Computed values

When HfH2(CH3O)2 + SiH4 → HfH3(CH3O) + SiH3OCH3 (gas-phase ligand exchange) is calculated with ωB97X-D3(BJ), the Hf-H bond length in the first product (bond formed by the reaction) is 1.87 angstrom, the Hf–H Mayer bond order in the first product (new bond) is 0.96, the q_Hf (Hirshfeld, product 1) is 0.73 e, the newly formed Si–O bond distance in product 2 is 1.65 angstrom, the Mayer's bond order for the new silicon-oxygen bond in the second-listed product is 1.13 and the Hirshfeld charge at the Si center of the second product is 0.38 e.